HISS run on ZrTiGe2Te2 [P4mm, tetragonal] finished: calculated bandgap energy = 0.00 eV
vdW-DF2 run on Fe6MnCo2 [R-3, rhombohedral] finished: D(E) averaged from about 0.4 eV below to about 0.4 eV above EF = 0.888 states/eV per atom, spin polarisation near the Fermi level = 16.63 %, largest single-site spin moment (m_max) = 2.344 μ_B
HSEsol run on alpha-GeSe [Pnma], Rh substituting for Ge, 1 in 16 (remark: doubtful) finished: calculated widest gap in the density of states around EF = 0.702 eV [measured: undoped GeSe (Pnma): band gap = 1.08 eV (indirect)]
PBEsol run on Zr2PtPdGa2 [P-6m2], (11-20) surface, 4.5 Å film finished: E_vac − EF = 4.46 eV
HSE06 run on lithium azide (LiN3) [C2/m], (010) surface, 8.2 Å film finished: VBM depth below vacuum = 6.58 eV
r²SCAN run on AuCd-type MoIr finished: D(E) averaged from about 0.4 eV below to about 0.4 eV above EF = 0.681 states/eV per atom
HSE06 run on Co3Pt [I4/mmm, tetragonal] finished: net spin moment = 1.58 μB per atom
HISS run on Sn2Ge3C [Imm2, orthorhombic], (100) face, thickness t = 9.7 Å finished: conduction band minimum below the vacuum level = 4.28 eV
PBEsol run on NaAu3TiTe4 [P-43m, cubic] finished: birefringence (ne − no) = 0.000
MS-PBEl run on AlAsSiS [P3m1], sheet, 1 layer (remark: doubtful) finished: VBM depth below vacuum = 5.87 eV
r²SCAN run on beta-gadolinium molybdate [P-421m, tetragonal] (remark: doubtful: it includes the strain energy of another functional's geometry) finished: formation energy = -2.73 eV per atom
r2SCAN+rVV10 run on FrNa2SbS4 [I-42m], (100) surface, 3.7 Å film finished: conduction band minimum below the vacuum level = 3.21 eV
HSE06 run on ScTi4Rh5 [P4/mmm, tetragonal], (110) face, thickness t = 8.4 Å finished: D(E) averaged from about 0.2 eV below to about 0.2 eV above EF = 0.406 states/eV per atom
r2SCAN+SOC run on Zr2VN2 [C2/m], (110) surface, 16.4 Å film (remark: doubtful: it includes the strain energy of another functional's geometry) finished: surface energy γ = 2.74 J/m²
PBEsol run on Ca2Rh6B [Fm-3m, cubic], (111) face, thickness t = 4.7 Å finished: D(E) averaged from about 0.2 eV below to about 0.2 eV above EF = 1.254 states/eV per atom
r²SCAN run on Ca3Mg2In2 [Immm, orthorhombic], (100) face, thickness t = 9.3 Å finished: surface energy γ = 0.64 J/m²
HSE06 run on Ga3Al3AsSb5 [Pm, monoclinic], neutral Sb on the Al site (Sb_Al) (next to 1 As and 3 Sb), supercell of 24 atoms finished: calculated E_gap (HOMO-LUMO) = 0.000 eV
HISS run on AgH3NBr [P21/m, monoclinic], (010) face, thickness t = 11.8 Å finished: VBM depth below vacuum = 6.40 eV
HSE06 run on Mn13Fe3 [Amm2, orthorhombic], Zn substitutional on Fe (Zn_Fe) (next to 2 Fe and 10 Mn), site fraction 1/6 (remark: doubtful: it relaxed to a cell whose proportions differ from the given one's by over 8%) finished: D(E) averaged from about 0.4 eV below to about 0.4 eV above EF = 0.445 states/eV per atom, spin polarisation near the Fermi level = -43.31 %, total spin moment per cell = 123.5 μ_B, largest single-site spin moment (m_max) = 4.353 μ_B
r2SCAN+SOC run on Zr2InC [R-3m, rhombohedral] finished: D(E) averaged from about 0.4 eV below to about 0.4 eV above EF = 0.315 states/eV per atom
LDA run on Ge2Sb4STe7 [Pm, monoclinic], neutral Ge interstitial (Ge_i), 28-atom supercell, elemental reference states (remark: doubtful: it includes the strain energy of another functional's geometry) finished: E_f = 1.04 eV
PBEsol run on Ag6Cu [R-3m, rhombohedral], (11-20) face, thickness t = 4.3 Å (remark: doubtful) finished: D(E) averaged from about 0.2 eV below to about 0.2 eV above EF = 0.387 states/eV per atom
TASK run on In3Al2N2P3 [Imm2], (010) surface, 5.8 Å film finished: conduction band minimum below the vacuum level = 3.85 eV
AM05 run on ordered Ga0.25Al0.75As [I-42m, tetragonal], neutral vacancy on the As sublattice (V_As), supercell of 32 atoms (remark: doubtful: the moment doesn't fit the electron count, so bands are partly filled on this k-mesh) finished: calculated widest gap in the density of states around EF = 0.547 eV, calculated E_gap (HOMO-LUMO) = 0.000 eV [measured: undoped Ga0.25Al0.75As (alloy, F-43m): band gap = 2.0 eV (300 K, indirect, Schottky barrier photoresponse)]
r²SCAN run on ordered Zr0.5Ti2.5Sn [Pmm2, orthorhombic] finished: D(E) averaged from about 0.4 eV below to about 0.4 eV above EF = 0.999 states/eV per atom, mixing enthalpy with respect to Pmmn Ti3Sn and Pmmn Zr3Sn = 27.80 meV/atom
HSE06 run on Hf6FeNi [C2/m, monoclinic], neutral vacancy on the Fe sublattice (V_Fe), supercell of 32 atoms finished: D(E) averaged from about 0.4 eV below to about 0.4 eV above EF = 0.831 states/eV per atom
r²SCAN run on IrGaGe2 [Cmcm, orthorhombic] finished: cell parameter a = 3.922 angstrom, unit-cell parameter b = 8.567 angstrom, lattice constant c = 7.866 angstrom, theoretical density = 10.23 g/cm³, average nearest-neighbor distance = 2.503 angstrom, shortest nearest-neighbor distance = 2.490 angstrom
PBEsol run on Sc4P3Te [P63/mmc, hexagonal] finished: D(E) averaged from about 0.4 eV below to about 0.4 eV above EF = 0.256 states/eV per atom, Hill-averaged shear modulus GH = 62.39 GPa, Young's modulus E in the Hill approximation = 153.6 GPa, second-order elastic constant C11 = 167.6 GPa, second-order elastic constant C12 = 55.06 GPa, second-order elastic constant C13 = 63.87 GPa
MACE-MPA-0+D3(BJ) (machine-learned potential) run on RbKZn2P2 [P-3m1, trigonal] finished: volume = 25.1 A^3/atom
MACE-MPA-0 (machine-learned potential) run on MnGaGe [P4/nmm], Zr substituting for Mn, 1 in 8 finished: energy of substitution = -0.07 eV
r²SCAN run on V6IrAu [Pm-3, cubic], neutral B interstitial (B_i), 32-atom supercell, elemental reference states finished: E_f = 1.70 eV
AM05 run on Cs2PbTe2 [C2/c], I substituting for Te, 1 in 12 (remark: doubtful: it includes the strain energy of another functional's geometry) finished: energy of substitution = -0.50 eV